Calculated properties

| Crystal | Symmetry | System | Method | Result |
|---|---|---|---|---|
| Pd2GeSi | Pmn21 | +1% biaxial strain in the (100) plane | PBEsol | maximum first-shell Si–neighbour separation r<sub>max</sub> 2.857 angstrom; perpendicular strain ε<sub>⊥</sub> along the (100) normal -1.763 % |
| HfZr2N3 | P2/m | - | PBE | unit cell dimension a 5.614 angstrom; lattice parameter b 3.233 angstrom; lattice constant c 7.939 angstrom; crystal density 9.287 g cm⁻³; average nearest-neighbour interatomic distance 2.274 angstrom; conventional unit-cell parameter β 90.09 ° |